Crystal	Symmetry	System	Theory	Remark	Computed band gap [eV]
S4SnV(001) surface	P21/c, No. 14	6.2-Å-thick slab	PBEsol	-	0.17
GeMgTa(001) surface	P4/nmm, No. 129	14.0-Å-thick slab	HSE12s	-	0.00
Pt4Pd3Sb	I4/mmm	(100) surface, 7.9 Å film	HSE12s	-	0.00
TaSnS4	C2/m	sheet, 5 layers	rev-vdW-DF2	-	0.00
HgS2Sn	P-1, No. 2	-	HSE06	-	0.00
Ag2Al6As3PTe4	Fmm2	-	r2SCAN	-	1.09
HfS2Se10Zr5	P1, No. 1	-	HSE06+D3	-	1.15
SScSe(100) surface	P-1, No. 2	11.2-Å-thick slab	HSE06	-	1.58
BaTa2Se3S3	Cm	-	HSE06	-	1.68
YIr2B2	Fddd	(010) surface, 4.6 Å film	r2SCAN	-	0.00
Cu3AgZn2Si2Te8	C2	-	HSE06	-	0.98
In4Sc4Se5Te3	Cm, No. 8	-	HSE06	-	1.03
rock-salt HRu(001) surface	-	11.9-Å-thick slab	r2SCAN	-	0.00
O4SnZn2	Cmmm, No. 65	-	GW (G0W0@r2SCAN)	-	2.37
Al3Cu2Sr4(010) surface	C2/m, No. 12	4.0-Å-thick slab	HSE06	-	0.00
BiBrMnSe2	-	(001)-oriented film, ~13 Å thick, outermost Bi replaced by As	LDA	-	0.00
CoTa8(110) surface	I4/mmm, No. 139	6.8-Å-thick slab	PBEsol	-	0.00
AuCuS3Se	P21/m, No. 11	-	HSE03+SOC	-	1.07
FeO6Sr2Ta	-	(010)-oriented film, slab thickness of about 11 Å	HSE06	not the ground state	2.75
Ga5Ge(010) surface	Cmmm, No. 65	11.9-Å-thick slab	HSE06	-	0.00
C4HfNZr4(110) surface	I4/mmm, No. 139	7.0-Å-thick slab	HSE06	-	0.00
Hg2MgS3Se2Zn2	C2, No. 5	-	revPBE0	-	2.43
F3Pd	P321, No. 150	-	LDA	-	0.00
Al5NbNi2(100) surface	I4/mmm, No. 139	5.9-Å-thick slab	PBEsol	-	0.00